DFT results

With LAK on r2SCAN geometries, we obtain for an O atom (neighbours Ga at 1.85 Å (which has 4 O), Zn at 1.96 Å (4 O), In at 2.18 Å (5 O), Ga at 2.34 Å (4 O); 2.41 Å from the defect) at an O vacancy holding one H (charge +1; as H on metal; the missing O was bonded to 1 In, 1 Ga and 2 Zn; nearest metals Ga at 1.9 Å, Zn at 2.0 Å, In at 2.3 Å, Zn at 2.6 Å and Ga at 3.5 Å) in amorphous InGaZnO4 of low density (5.53 g/cm³) (remark: such values missed their lab check; a learned potential made the glass) a quadrupole coupling C_Q of ¹⁷O of -3.21 MHz and a field-gradient asymmetry η of 0.36.